DFT results

When Fe replacing C in 3C-SiC [F-43m, no. 216] (uncharged defect, iron relaxed away from the ideal site, effectively an interstitial with an adjacent vacancy) is calculated with r²SCAN + T-matrix and Boltzmann transport (remark: this method missed its lab check; may not be converged in the phonon mesh; rough, as it's largely extrapolated to long waves), the κph (T = 300 K, n_def = 1 × 10²¹ cm⁻³) is 66.7 W/m·K.